First-principles data

Within r2SCAN+rVV10, GeI$_{2}$Br$_{2}$ (F-43m) is found to have a total magnetic moment per atom of 0.00 μB per atom. Ca2IrNbO6 (P21/c, #14) was studied in r2SCAN meta-GGA, where its total magnetic moment per atom equals 0.00 μB per atom. NiAs-type IrSn (P63/mmc) was studied in r2SCAN meta-GGA, where its total magnetic moment per atom equals 0.00 μB per atom. Within HSE06 hybrid DFT, vanadium rhodium germanide (V$_{2}$Rh$_{2}$Ge$_{9}$) (Imm2) is found to have a total magnetic moment per atom of 0.00 μB per atom. ZnGa$_{6}$SiAs$_{8}$ (F-43m) was studied in r2SCAN meta-GGA, where its total magnetic moment per atom equals 0.00 μB per atom. intermetallic Ti$_{3}$Ni$_{2}$Sn$_{3}$ (P3m1) was studied in r2SCAN+rVV10, where its total magnetic moment per atom equals 0.00 μB per atom. Within r2SCAN meta-GGA, titanium aluminum nitride (Ti$_{2}$AlN) (P6$_{3}$/mmc) is found to have a total magnetic moment per atom of 0.00 μB per atom. WSeS (P-6m2) was studied in HSE06+D3, where its total magnetic moment per atom equals 0.00 μB per atom.